the reaction CH2C(C)CH* → CH2CC* + CH* on Al/Ru-terminated RuAl(110) by rev-vdW-DF2 -> C···C distance in the TS, breaking bond 2.02 angstrom, magnitude of the TS imaginary frequency with the slab atoms held fixed 327 cm⁻¹, net Bader charge of the adsorbate at the transition state -1.58 e, ZPE correction to the forward barrier -0.07 eV